Calculated properties

We ran PBEsol (partly with r2SCAN force constants) + T-matrix and Boltzmann transport on a Se dopant on a N site (Se_N) in β-silicon nitride (N site at Wyckoff 2c (3-fold axis), q = -1, without phonon–carrier scattering, defect density 1e20 cm⁻³, orientational average) (remark: the same calculation in r2SCAN missed its lab check on dopants that give free carriers; the defect's scattering is probably a little low; may not be converged in the phonon mesh; this method makes the pure crystal's conductivity far too high) and found that its increase in thermal resistivity at 300 K is 10 m K/kW.